First-principles data

Crystal, Symmetry, Case, Theory, Remark, Result
Tl4O3, "P21/m, #11", "nanosheet, 1 layer", rev-vdW-DF2, doubtful, hole eff. mass (directional harmonic avg.) 0.413 m_0
Sn3Ni3Ti2Hf, "Imm2, #44", -, PBE, -, hole eff. mass (directional harmonic avg.) 0.812 m_0
BN, P-6m2, "sheet, 2 layers", LDA, -, hole eff. mass (directional harmonic avg.) 1.237 m_0
Cd2SiGeAs4, "I-4, #82", -, r2SCAN, -, "hole eff. mass (directional harmonic avg.) 0.103 m_0; G_Hill 32.84 GPa; E_VRH 84.28 GPa; energy of mixing ΔE_mix (reference states: CdSiAs2 and CdGeAs2, both in space group I-42d) -0.096 meV atom⁻¹; νH 0.283; longitudinal sound velocity vl (polycrystalline) 4.542 km/s"
Hf4SnZrO12, "I222, #23", -, mBJ, doubtful, hole eff. mass (directional harmonic avg.) 3.284 m_0
PtHfS2Se2, "Pm, #6", -, r2SCAN, -, hole eff. mass (directional harmonic avg.) 0.812 m_0
germania (GeO2), "P6322, #182", -, AM05, -, hole eff. mass (directional harmonic avg.) 2.550 m_0
PbMnCl2I2, P2/m, -, PBE+D3(BJ), -, hole eff. mass (directional harmonic avg.) 1.059 m_0; G_Hill 9.07 GPa; E_VRH 23.27 GPa; highest spin moment of any atom 4.425 μ_B; νH 0.282
GeHfSiO6, "P2, #3", -, PBEsol, doubtful, hole eff. mass (directional harmonic avg.) 2.565 m_0
Zr2SO3, Pmn21, -, r2SCAN+D3(BJ)-ATM, -, hole eff. mass (directional harmonic avg.) 1.247 m_0
SnSi3O8, "Immm, #71", -, r2SCAN, -, hole eff. mass (directional harmonic avg.) 1.352 m_0
antimony sulfide (Sb2S3), "R-3m, #166", "nanosheet, 3 layers", r2SCAN+D4, doubtful, hole eff. mass (directional harmonic avg.) 8.159 m_0
Bi4Sb4S6Te5Se, "Pm, #6", -, r2SCAN+D3(BJ), -, "hole eff. mass (directional harmonic avg.) 1.407 m_0; energy of mixing ΔE_mix (reference states: Bi2Sb2S3Te3 and Bi2Sb2S3Se3, both in space group R3m) -3.924 meV atom⁻¹"
Zn2Cd5Mg3S6Se4, "P1, #1", -, PBE, -, hole eff. mass (directional harmonic avg.) 0.671 m_0
InAl3P2Sb2, "Fmm2, #42", -, PBEsol, -, "hole eff. mass (directional harmonic avg.) 0.179 m_0; energy of mixing ΔE_mix (reference states: In2PSb and Al2PSb, both in space group P-4m2) 0.903 meV atom⁻¹"
Sn2ZrHfS8, "Pm, #6", -, PBE+D3(BJ), -, hole eff. mass (directional harmonic avg.) 0.595 m_0
Sn6SiGeO16, "Immm, #71", -, PBEsol, -, "hole eff. mass (directional harmonic avg.) 1.513 m_0; G_Hill 100.6 GPa; E_VRH 259.4 GPa; highest phonon frequency at q = 0 for the cell used in the calculation 767.7 cm⁻¹; energy of mixing ΔE_mix (reference states: Sn3GeO8 and Sn3SiO8, both in space group Cmmm) 2.306 meV atom⁻¹"
Zr4Co4BiSb3, P-43m, -, PBE, -, "hole eff. mass (directional harmonic avg.) 1.344 m_0; G_Hill 74.10 GPa; E_VRH 187.1 GPa; highest phonon frequency at q = 0 for the cell used in the calculation 249.8 cm⁻¹; energy of mixing ΔE_mix (reference states: ZrCoBi and ZrCoSb, both in space group F-43m) 2.702 meV atom⁻¹; νH 0.263"
Sr2CaMgC4O12, Pm, -, PBE, doubtful, hole eff. mass (directional harmonic avg.) 2.880 m_0
AgK3Se2O8, "P-3m1, #164", -, PBE, doubtful, hole eff. mass (directional harmonic avg.) 2.277 m_0
MoWSeTe3, "P21/m, #11", -, optB88-vdW, -, hole eff. mass (directional harmonic avg.) 1.526 m_0
Nb2ScYO8, "P2, #3", -, r2SCAN, -, hole eff. mass (directional harmonic avg.) 1.909 m_0
In2PAs, P-4m2, -, r2SCAN, -, hole eff. mass (directional harmonic avg.) 0.101 m_0
Al3PAs2, "I-4m2, #119", -, RPBE, -, hole eff. mass (directional harmonic avg.) 0.280 m_0